Ru in P63/mmc, Al-B pair (Al on Ru's site and interstitial B), 96-site supercell, 2.10 Å apart, sharing 2 host neighbours, B beside 5 Ru | r²SCAN | V$_{rel}$(pair) − ΣV_rel(isolated defects): -0.6 Å³ | maximum host-atom displacement: 0.13 Å | q$_{Bader}$(Al): 2.08 e | nearest Al–Ru separation: 2.53 Å | Al off-site displacement: 0.20 Å | q$_{Bader}$(B): -0.40 e
wurtzite GaN in P63mc, In on Ga's site next to interstitial N, net spin 1 μB at charge 0 and 0 μB at charge -1 | r²SCAN (remark: the pair isn't bound at some charges) | mass-weighted structural difference ΔQ = (Σ m$_i$ ΔR_i²)^½ between charge states 0 and -1: 2.38 amu^½ Å | largest atom displacement on changing charge state, 0/-1: 0.23 Å
amorphous In-Ga-Zn oxide (In:Ga:Zn = 2:1:1), O atom (bonded to 3 In; to 4 In without the defect; 3.32 Å from the defect) at an O vacancy holding two H (charge 0; as two H on metals; the missing O was bonded to 1 In, 2 Ga and 1 Zn; nearest metals Ga at 1.7 Å, Zn at 1.8 Å, In at 2.2 Å, Ga at 3.1 Å and In at 3.7 Å) | r²SCAN (remark: not checked against measurements; a learned potential made the glass; with the core hole its sign may differ) | initial-state contribution to the O 1s binding energy shift from the average over O atoms in the defect-free film: -0.04 eV | ΔE$_B$(O 1s, initial state) with respect to the same site in the defect-free cell: -0.30 eV
[Ge(C$_2$H$_3$O$_2$)$_2$(OH)$_4$]²⁻ anion in water, octahedral, singlet, ligand bound by 2 carboxyl O; ligand, in any protonation state: acetate | B3LYP-D4/C-PCM with no outer waters | O–H bond length for the most positively charged H: 0.968 Å | ZPVE: 409.3 kJ/mol | Ge coordination number: 6
amorphous InGaZnO4, O atom (bonded to 2 In and 1 Ga; 3.48 Å from the defect) at an O vacancy with one H 3.4 Å away (charge -1; as H on metal; the missing O was bonded to 3 In and 1 Ga; the metals nearest to the vacant site are Ga at 1.5 Å, Zn at 1.9 Å, Ga at 2.2 Å, Zn at 3.2 Å and Ga at 3.3 Å) | r²SCAN (remark: not checked against measurements; a learned potential made the glass; metals trap two of the electrons, and in HSE06 such forms are almost never as stable as charge +1; without the cell's charged background, about 0.2 eV higher per unit of positive charge; with the core hole its sign may differ) | initial-state contribution to the O 1s binding energy shift from the average over O atoms in the defect-free film: -0.28 eV | ΔE$_B$(O 1s, initial state) with respect to the same site in the defect-free cell: -0.13 eV
amorphous HfO$_2$ with a surface fluorine density of 6.7 nm⁻², surface F atom (bonded to 2 Hf; 1.6 Å below the adsorbate-free surface's top heavy atom) beside intact adsorbed WF6, adsorbed at an areal density of 0.84/nm² | r2SCAN+rVV10 (remark: one small patch, and a learned potential made the glass; the surface is metastable, as it has a lower form; a bond of the surface opens) | length of the shortest fluorine–hafnium bond: 2.10 Å | longest F–Hf bond: 2.14 Å
ordered Hf$_{0.5}$Zr$_{0.5}$O$_2$ in Pc, La–N complex (La$_{Zr}$–N$_{O}$), polar orthorhombic phase, Hf and Zr in alternate (001) planes, charge 0, on the O site with 2 Zr at 2.04 to 2.16 Å and 1 Hf at 2.13 Å, atom: Hf with 6 O at 2.00 to 2.25 Å and 1 N at 2.14 Å, 2.1 Å from the defect | HSE06 ΔSCF on r2SCAN geometries (remark: such values missed their lab check, which had only other elements; the frozen core may make Hf's shifts 10 to 20% too large) | change in hafnium 4f binding energy from its perfect-crystal value: -0.24 eV
CdF$_2$ in its bulk form in Fm-3m, etch reaction CdF2(s) + TMEDA(g) → CdF2(TMEDA)(g) (TMEDA = tetramethylethylenediamine) | HSE06-D3(BJ)//r2SCAN+rVV10 (remark: only r2SCAN+rVV10 has a lab check's verdict) | ΔE$_{overall}$ per atom removed: 1.43 eV
(100) CdTe surface in F$\bar{4}$3m, slab thickness 19.7 Å, surface cell 1×1, ions relaxed, plane spacing d = 1.64 Å at the cut, as-cut terminations Te and Cd, Te side, Te atom nearest the vacuum | r²SCAN (remark: the clean faces are a reconstruction, which may need heat to form; may depend on the slab's thickness) | z − z$_{bulk}$ (z along the outward surface normal): 0.03 Å | lateral displacement relative to the bulk-terminated position: 0.00 Å | Bader charge: -0.31 e | nearest Te–Cd separation: 2.813 Å | atomic magnetic moment: 0.43 μB
P on Si's site with added H near the interface of nitrided SiO2 on the polar faces of 4H-SiC, 4H-SiC (0001) Si-face/SiO$_2$ after nitridation, interface 1, 0.7 Å into the 4H-SiC | r²SCAN (remark: one site in one model; this method missed its lab check) | Si–H bond length in charge state 0: 1.478 Å | silicon–hydrogen harmonic stretching wavenumber, charge state 0: 2238 1/cm | Si-H stretch wavenumber with anharmonic correction, charge 0: 2171 1/cm | Si-D stretch frequency in the harmonic approximation, charge state 0: 1611 1/cm | anharmonic Si–D stretching-mode wavenumber (q = 0): 1576 1/cm
amorphous oxide of Ga and Zn in the atomic ratio 1:1, O atom (neighbours Ga at 1.93 Å (which has 5 O), Ga at 1.95 Å (4 O), Zn at 2.01 Å (4 O), Zn at 2.22 Å (4 O); 2.64 Å from the defect) at an O vacancy (charge 0; the missing O was bonded to 1 Ga and 3 Zn; nearest metals Zn at 1.4 Å, Zn at 1.8 Å, Zn at 2.1 Å, Ga at 2.2 Å and Ga at 3.5 Å) | LAK on r2SCAN geometries (remark: such values missed their lab check; a learned potential made the glass) | oxygen-17 quadrupolar coupling C_Q: -2.31 MHz | η (EFG): 0.68
amorphous oxide of In and Zn in the atomic ratio 2:1, O atom (bonded to 2 In and 2 Zn; 2.60 Å from the defect) at interstitial H (charge -1; as a hydroxyl; nearest metals Zn at 2.4 Å, Zn at 2.7 Å, Zn at 2.7 Å, In at 2.8 Å and In at 2.9 Å) | r²SCAN (remark: such values missed their lab check; a learned potential made the glass; it may ionize in a larger cell; metals trap two of the electrons, and in HSE06 such forms are almost never as stable as charge +1; includes a lasting rearrangement of the glass) | oxygen-17 quadrupolar coupling C_Q: -2.57 MHz | η (EFG): 0.68